formula; symmetry; system; method; remark; result
Mg2PdCd2; I4/mmm; (105) surface; DFT-r2SCAN; -; work function 4.03 eV
BiAs; R3m; -; r²SCAN+D4; -; elongation ratio of the Wulff shape 1
FeCoAl2; P4/mmm; -; DFT-r2SCAN; -; mean atomic volume 11.8 Å^3/atom
BiCu16In8Al7Se16S16; P1; -; r²SCAN, over all directions; -; electron effective mass 0.21 m_e
Ti2AlB6; P6/mmm; -; DFT-r2SCAN; -; "ρ_calc 4.07 g cm⁻³; energy relative to competing phases 41 meV/atom; cohesion energy 6.29 eV per atom; N(EF) 0.16 per eV per atom"
AlGeSe3; P-31m; -; r²SCAN+rVV10; no self-trapped carrier was found; EST(h⁺) 0.00 eV
CaLu2O4; Pnma; -; an optimally tuned hybrid with spin-orbit coupling; -; calculated energy band gap 6.25 eV
MnN; P63/mmc; -; DFT-r2SCAN; -; net magnetic moment μ 0.00 μB per atom